Computed values

HSE06-D3(BJ) on r²SCAN+rVV10 geometries gives a parallel bilayer of BN in Ab Ab stacking (under a vertical pressure of 8 GPa, sites lettered from the bottom, anions in capitals) (remark: not checked against measurements; sensitive to the layer spacing, which this method didn't relax) an energy (enthalpy) relative to Ab Bc stacking of 91.10 meV per unit cell.